| crystal | system | method | remark | energy relative to N on the surface [eV] |
|---|---|---|---|---|
| subsurface interstitial N under the Mo(110) surface | the most weakly bound atom of an adsorbed layer of 5.3 N atoms/nm² (3 per cell), with the others left on the surface, most stable site 2.15 to 4.3 Å deep | RPBE on rescaled rev-vdW-DF2 geometries | the same calculation in rev-vdW-DF2 missed its lab check on pure metals | 1.78 |
| subsurface interstitial N under the Pt(111) surface | the most weakly bound atom of an adsorbed layer of 4.2 N atoms/nm² (2 per cell), with the others left on the surface, most stable site 2.15 to 4.3 Å deep | rev-vdW-DF2 | this method missed its lab check on pure metals; reference state: metastable, as a structure with two adatoms bonded lies lower | 1.11 |
| Si-terminated C54-TiSi₂(111) with subsurface interstitial N | axes a < b < c, the most weakly bound atom of an adsorbed layer of 4.4 N atoms/nm² (3 per cell), with the others left on the surface, most stable site 2.15 to 4.3 Å deep | r²SCAN+rVV10 on rescaled rev-vdW-DF2 geometries | the same calculation in rev-vdW-DF2 missed its lab check on pure metals; the clean surface is partly reconstructed | 1.87 |
| subsurface interstitial N under the Ir(111) surface | the most weakly bound atom of an adsorbed layer of 10.3 N atoms/nm² (6 per cell), with the others left on the surface, most stable site up to 2.15 Å deep | r²SCAN+rVV10 on rescaled rev-vdW-DF2 geometries | the same calculation in rev-vdW-DF2 missed its lab check on pure metals; reference state: metastable, as a structure with two adatoms bonded lies lower | 0.75 |
| subsurface N interstitial at the Al-terminated RuAl(100) surface | weakest-bound N at 5.6 atoms/nm² (4/cell), most stable site at 2.15–4.3 Å depth, others still adsorbed | RPBE on rescaled rev-vdW-DF2 geometries | the same calculation in rev-vdW-DF2 missed its lab check on pure metals | 1.21 |
| interstitial nitrogen just below the Ni/Si-terminated (111) surface of NiSi | axes b < a < c, the most weakly bound atom of an adsorbed layer of 10.4 N atoms/nm² (8 per cell), with the others left on the surface, most stable site 2.15 to 4.3 Å deep | r²SCAN+rVV10 on rescaled rev-vdW-DF2 geometries | the same calculation in rev-vdW-DF2 missed its lab check on pure metals | 1.58 |
| interstitial N atom beneath the Ru(0001) surface | weakest-bound N at 5.2 atoms/nm² (3/cell), most stable site at 2.15–4.3 Å depth, others still adsorbed | BEEF-vdW on rescaled rev-vdW-DF2 geometries | the same calculation in rev-vdW-DF2 missed its lab check on pure metals | 2.22 |